Calculated properties

According to r²SCAN+rVV10 shifted to the HSE06 gap, Cl$_6$GePmTl [No. 163] has a n(E ⊥ c) at 589 nm of 2.01 and a refractive index along the c axis at 589 nm of 1.96.
At the r²SCAN+rVV10 shifted to the HSE06 gap level, C$_{13}$H$_{12}$Br$_2$N$_4$OZn [No. 2] shows a principal refractive index at 589 nm (33° from b) of 1.65, an index of refraction at 589 nm along a principal axis tilted 47° from a of 1.99 and a principal index of refraction at λ = 589 nm with vibration direction 27° from c of 2.80.
At the r²SCAN+rVV10 shifted to the HSE06 gap level, C14H11F2N3S [P-1] shows an index of refraction at 589 nm along a principal axis tilted 9° from a of 1.67, a principal refractive index at 589 nm (40° from b) of 1.85 and a principal index of refraction at λ = 589 nm with vibration direction 24° from c of 1.99.
At the r²SCAN+U shifted to the HSE06 gap level, F$_6$MnMoTl [No. 163] shows a n(E ⊥ c) at 589 nm of 1.63 and a refractive index along the c axis at 589 nm of 1.62.